Within HSE06 hybrid DFT, a Si-on-Al substitution (SiAl) in K2AlH5 (P4/mmm, #123) (1/4 substitution) (remark: doubtful) is found to have a net spin magnetic moment per cell of 0.250 Bohr magnetons and a maximum local spin moment of 0.023 Bohr magnetons.
Within r2SCAN meta-GGA, a Nb-on-Sb substitution (NbSb) in Cu3SbSe4 (I-42m, #121) (1/4 substitution) is found to have a ΔE_sub of -1.68 eV.
Within HSE06 hybrid DFT, Fe3RuGa2 (P1, #1) is found to have a calculated bandgap of 0.00 eV.
Within HSE06 hybrid DFT, Sn substituting for Ga in D03 Fe3Ga (Fm-3m) (25% Sn) (remark: doubtful: the run may have ended in a false, metastable or unconverged electronic or spin state) is found to have a density of states within about 0.4 eV of the Fermi energy of 0.411 states/eV per atom, a spin polarisation near the Fermi level of -42.69 %, a net spin magnetic moment per cell of 34.74 Bohr magnetons and a maximum local spin moment of 3.141 Bohr magnetons.
Si substituting for C (next to 2 Ta and 4 Ti) in TaTi4C5 (I4/m) (1 in 15) was studied in r2SCAN meta-GGA, where its ΔE_sub equals 3.91 eV.
A neutral B interstitial in SiO2 (P1) (24-atom cell, Si-rich) was studied in TM (remark: doubtful: it includes the strain energy of another functional's geometry), where its E_f equals 3.51 eV.
Within MACE-MPA-0 (machine-learned potential), a neutral vacant S site (VS) in Ti3CoS6 (R-3, #148) (30-atom supercell, elemental reference states) is found to have an E_f of 2.42 eV.
Within r2SCAN meta-GGA, K2LiScCl6 (I4/m, #87) is found to have a cell length a of 6.949 Å and a c-axis lattice parameter of 10.25 Å.
Within r2SCAN meta-GGA, neutral Xe in an interstitial position (Xe_i) in Sr2Cu4GaSn3 (P-4m2, #115) (30-atom simulation cell) is found to have a density of states within about 0.4 eV of the Fermi energy of 0.335 states/eV per atom.
Within r2SCAN+rVV10+SOC, neutral F in an interstitial position (F_i) in Ge5Si2C (Pm, #6) (32-atom simulation cell) is found to have a density of states within about 0.4 eV of the Fermi energy of 0.127 states/eV per atom.
Within r2SCAN meta-GGA, CeC3O6H3 (R3m, #160) is found to have a density of states within about 0.4 eV of the Fermi energy of 0.066 states/eV per atom, a spin polarisation near the Fermi level of 100 % and a maximum local spin moment of 0.956 Bohr magnetons.
P substituting for Te (site 1 of 4) in WTiMo2Te8 (P-6m2) (1 in 24) was studied in rVV10, where its density of states within about 0.4 eV of the Fermi energy equals 0.370 states/eV per atom.